Ba2AuO2I (R-3m, rhombohedral) by GGA-PBEsol => conduction-band effective mass 0.59 mₑ
CaO3 (Aea2, orthorhombic) by vdW-DF3-opt2 => conduction-band effective mass 1.54 mₑ
BaMg2P2O8 (R-3) by LDA => conduction-band effective mass 0.44 mₑ
ZnGa2SnN4 (I-4, tetragonal) by r²SCAN => conduction-band effective mass 0.12 mₑ
K2SeI4 (I4/mmm) by r2SCAN-L => conduction-band effective mass 0.52 mₑ
ordered ZnS0.25Se0.5Te0.25 (Pmm2, orthorhombic) by TASK => conduction-band effective mass 0.18 mₑ
LaYV2O8 (I-4, tetragonal) by r²SCAN => conduction-band effective mass 2.11 mₑ
Te3SeO8 (C2, monoclinic) by GGA-PBEsol (remark: doubtful) => conduction-band effective mass 0.91 mₑ
Cu4TiTe2S2 (Fmm2, orthorhombic) by r²SCAN => conduction-band effective mass 0.64 mₑ
ordered BaMgTe0.5Se1.5 (Pm, monoclinic) by PBEsol+D3(BJ) => conduction-band effective mass 0.55 mₑ
ordered NaAuBaTe0.5Se1.5 (P1, triclinic) by r²SCAN => conduction-band effective mass 0.48 mₑ
NaBiSSe (R3m, rhombohedral) by LDA => conduction-band effective mass 0.18 mₑ
YAlCl6 (C2, monoclinic) by r2SCAN+D3(BJ) => conduction-band effective mass 1.28 mₑ
ordered Cs3TeSe0.5S0.5 (P3, trigonal) by MN15-L => conduction-band effective mass 0.33 mₑ
K2CaZn2Te4 (C2/m, monoclinic) by r²SCAN => conduction-band effective mass 0.37 mₑ
NiSiO3 (R3c, rhombohedral) by GGA-PBEsol (remark: doubtful) => conduction-band effective mass 4.29 mₑ
Ca3SbIBr2 (P4/mmm, tetragonal) by r2SCAN+D3(BJ)+SOC => conduction-band effective mass 0.34 mₑ
BaCdSe2O6 (R-3, rhombohedral) by r2SCAN+D3(BJ) => conduction-band effective mass 2.39 mₑ
Y2ScAlN4 (Pmmm) by LDA (remark: doubtful: the gap is so narrow that the bands may be inverted) => conduction-band effective mass 0.15 mₑ
Sr5Sb2OTe (P4/mmm) by r²SCAN => conduction-band effective mass 0.26 mₑ
CaSnTe2 (P4/mmm, tetragonal) by LDA (remark: doubtful: the gap is so narrow that the bands may be inverted) => conduction-band effective mass 0.08 mₑ
Ba3Ga4O9 (R-3m, rhombohedral) by GGA-PBEsol => conduction-band effective mass 0.23 mₑ
Mg6SSe5 (C2/m, monoclinic) by GGA-PBEsol (remark: doubtful) => conduction-band effective mass 0.29 mₑ
ordered Ca2Se0.5S2.5 (Cm, monoclinic) by r²SCAN (remark: doubtful) => conduction-band effective mass 0.38 mₑ